Calculated properties

Sc2TaNbO8 (I-4) | r²SCAN (remark: doubtful: the cell and its end members may not have kept one structure) | E_mix (ref. ScTaO4 and ScNbO4, both I41/a): 0.190 meV per atom